Computed values

1. amorphous HfO$_2$ surface with an OH density of 6.7 nm⁻², reaction O-H* + Hf(NMe2)4 → O-Hf(NMe2)3* + HNMe2 (Hf(NMe2)4 = tetrakis(dimethylamido)hafnium) at a full inhibitor layer of (dimethylamino)dimethyl(3,3,3-trifluoropropyl)silane (bound by SiMe2(C2H4CF3)(NMe2) + H* → SiC5H10F3* + C2H7N; 1.7 per nm²), less one molecule per cell,, in-plane cell area 1.19 nm²: rev-vdW-DF2//r2SCAN+rVV10 (remark: not checked against measurements; one patch of a glass that a learned potential made) adsorbed-product state energy with respect to the isolated reactants -0.91 eV, ΔE$_r$ for non-interacting reactants going to non-interacting products -1.62 eV
2. clean TiN(100) surface, reaction [C3H3N2]* + Ru(tmm)(CO)3 → [C3H3N2]Ru(tmm)(CO)2* + CO (Ru(tmm)(CO)3 = tricarbonyl(trimethylenemethane)ruthenium) at a full inhibitor layer of imidazole (bound by imidazole → C3H3N2* + ½ H2; 3.9 per nm²), less one molecule per cell,, in-plane cell area 1.78 nm²: r2SCAN+rVV10 (remark: an unconfirmed saddle) interatomic distance between the reacting ruthenium and nitrogen atoms at the transition state 2.78 angstrom, interatomic distance between the reacting ruthenium and carbon atoms at the transition state 2.48 angstrom